We ran LC-ωPBE-D3(BJ)/SMD//B3LYP-D4 on the aqueous oxidation of the Ge-Ge bond of Ge(GeH3)(OH)2-GeH3 (a cluster model of germanium) by peracetic acid with HF (1 mol dm⁻³ preassociated etchant, 3 further water molecules treated explicitly, oxidation in more than one elementary step) (remark: this method missed its lab check) and found that its free energy of the pre-reaction complex with respect to the isolated reactants at 25 °C is 7.2 kJ/mol, its G(adduct intermediate) − G(separated reactants) at 25 °C is 25.5 kJ/mol, its Gibbs energy of the second transition state relative to the separated reactants (2 Ge-O bonds form, Ge-Ge breaks and O-O breaks, 25 °C) is 117.5 kJ/mol and its Gibbs free energy of the product complex relative to the separated reactants at 25 °C is -373.5 kJ/mol.
We ran r2SCAN-D4//ωB97X-D3(BJ) on the gas-phase dissociative electron attachment e⁻ + BCl(PH3) → BCl⁻ + PH3 (remark: not checked against measurements; a ground state's spin is unsure; the neutral has a lower form) and found that its thermodynamic threshold (T = 0 K) is -0.10 eV.